Computed values

Pd2SeS3 (100) (P21) (t_film = 5.8 Å) was studied in DFT (r2SCAN), where its average nearest-neighbor distance equals 2.207 Å, its vertical distance between the film's topmost and bottommost nuclei equals 4.388 Å and its shortest interatomic distance equals 2.093 Å.
Co2Ag2Cu3 (100) (C2/m) (t_film = 8.5 Å) was studied in DFT (PBEsol), where its average nearest-neighbor distance equals 2.444 Å, its vertical distance between the film's topmost and bottommost nuclei equals 7.315 Å and its shortest interatomic distance equals 2.295 Å.
TlMnCl3 (001) (Pnma) (t_film = 14.4 Å) was studied in hybrid DFT (HSE06), where its average nearest-neighbor distance equals 2.627 Å, its vertical distance between the film's topmost and bottommost nuclei equals 13.41 Å and its shortest interatomic distance equals 2.430 Å.
SrMnRhGe2 (100) (I-4m2) (t_film = 4.1 Å) was studied in DFT (PBEsol), where its average nearest-neighbor distance equals 2.580 Å, its vertical distance between the film's topmost and bottommost nuclei equals 3.087 Å and its shortest interatomic distance equals 2.415 Å.
Within DFT (r2SCAN), the (110) surface of V5Pd (C2/m) (11.4 Å film) is found to have an average nearest-neighbor distance of 2.454 Å, a vertical distance between the film's topmost and bottommost nuclei of 10.14 Å and a shortest interatomic distance of 2.282 Å.
Within DFT (PBEsol), RbSbTe2 (11-20) (R3m) (t_film = 6.7 Å) is found to have an average nearest-neighbor distance of 2.969 Å, a vertical distance between the film's topmost and bottommost nuclei of 5.356 Å and a shortest interatomic distance of 2.713 Å.
Within hybrid DFT (HSE06), RbScTe2 (11-20) (P63/mmc) (t_film = 8.5 Å) is found to have an average nearest-neighbor distance of 3.015 Å, a vertical distance between the film's topmost and bottommost nuclei of 7.289 Å and a shortest interatomic distance of 2.777 Å.
The (001) surface of Mg5Pt6Al (Immm) (18.7 Å film) was studied in DFT (r2SCAN), where its average nearest-neighbor distance equals 2.656 Å, its vertical distance between the film's topmost and bottommost nuclei equals 17.34 Å and its shortest interatomic distance equals 2.526 Å.
Within hybrid DFT (HSE06), the (100) surface of RbCa2Cl5 (Immm) (8.4 Å film) is found to have an average nearest-neighbor distance of 2.765 Å, a vertical distance between the film's topmost and bottommost nuclei of 7.272 Å and a shortest interatomic distance of 2.637 Å.
MnFe2Ni3 (110) (Amm2) (t_film = 3.7 Å) was studied in DFT (PBEsol), where its average nearest-neighbor distance equals 2.354 Å, its vertical distance between the film's topmost and bottommost nuclei equals 2.881 Å and its shortest interatomic distance equals 2.241 Å.
Within DFT (r2SCAN), CaCuBi (10-10) (P-62m) (t_film = 12.4 Å) is found to have an average nearest-neighbor distance of 2.833 Å, a vertical distance between the film's topmost and bottommost nuclei of 11.53 Å and a shortest interatomic distance of 2.513 Å.
full-Heusler MnRu2Sn (110) (t_film = 4.3 Å) was studied in DFT (r2SCAN) (remark: not the ground state; doubtful), where its average nearest-neighbor distance equals 2.623 Å, its vertical distance between the film's topmost and bottommost nuclei equals 3.039 Å and its shortest interatomic distance equals 2.571 Å.
NbReS2Te2 (110) (Imm2) (t_film = 10.2 Å) was studied in DFT (PBEsol), where its average nearest-neighbor distance equals 2.465 Å, its vertical distance between the film's topmost and bottommost nuclei equals 9.366 Å and its shortest interatomic distance equals 2.297 Å.
SrAg2SeTe (11-20) (P3m1) (t_film = 9.0 Å) was studied in hybrid DFT (HSE06), where its average nearest-neighbor distance equals 2.778 Å, its vertical distance between the film's topmost and bottommost nuclei equals 7.522 Å and its shortest interatomic distance equals 2.641 Å.
Within DFT (PBEsol), the (101) surface of Mn5Fe2Ni3 (P4/mmm) (11.2 Å film) is found to have an average nearest-neighbor distance of 2.407 Å, a vertical distance between the film's topmost and bottommost nuclei of 10.50 Å and a shortest interatomic distance of 2.287 Å.
Sn2Zr3Se8 (110) (C2/m) (t_film = 6.7 Å) was studied in hybrid DFT (HSE06), where its average nearest-neighbor distance equals 2.595 Å, its vertical distance between the film's topmost and bottommost nuclei equals 4.661 Å and its shortest interatomic distance equals 2.510 Å.
A two-dimensional crystal of Hf2ZrTaSe8 (Pm) (1L) was studied in r2SCAN+D3(BJ), where its average nearest-neighbor distance equals 2.635 Å, its vertical distance between the top and bottom atoms equals 3.206 Å, its lattice parameter along the a axis equals 3.687 Å and its cell parameter along the b axis equals 12.81 Å.
Within DFT (r2SCAN), Ir7Rh3 (010) (C2/m) (t_film = 3.8 Å) is found to have an average nearest-neighbor distance of 2.560 Å, a vertical distance between the film's topmost and bottommost nuclei of 2.304 Å and a shortest interatomic distance of 2.534 Å.
Within DFT (r2SCAN), Pt5PdCu6 (001) (P2/m) (t_film = 6.5 Å) is found to have an average nearest-neighbor distance of 2.616 Å, a vertical distance between the film's topmost and bottommost nuclei of 4.347 Å and a shortest interatomic distance of 2.601 Å.
The (100) surface of RbK2PtO4 (I-4m2) (6.3 Å film) was studied in DFT (r2SCAN), where its average nearest-neighbor distance equals 2.170 Å, its vertical distance between the film's topmost and bottommost nuclei equals 4.842 Å and its shortest interatomic distance equals 1.849 Å.
Within hybrid DFT (HSE06), TlCdInBr6 (11-20) (P312) (t_film = 10.5 Å) is found to have an average nearest-neighbor distance of 2.688 Å, a vertical distance between the film's topmost and bottommost nuclei of 10.83 Å and a shortest interatomic distance of 2.537 Å.
Within hybrid DFT (HSE06), Pb5SSe3Te (010) (Cm) (t_film = 4.3 Å) is found to have an average nearest-neighbor distance of 2.807 Å, a vertical distance between the film's topmost and bottommost nuclei of 2.490 Å and a shortest interatomic distance of 2.709 Å.
CeTiGe (100) (I4/mmm) (t_film = 6.0 Å) was studied in DFT (PBEsol), where its average nearest-neighbor distance equals 2.760 Å, its vertical distance between the film's topmost and bottommost nuclei equals 4.080 Å and its shortest interatomic distance equals 2.632 Å.
MnFe4Al3 (110) (P4/mmm) (t_film = 6.0 Å) was studied in DFT (PBEsol), where its average nearest-neighbor distance equals 2.397 Å, its vertical distance between the film's topmost and bottommost nuclei equals 4.351 Å and its shortest interatomic distance equals 2.293 Å.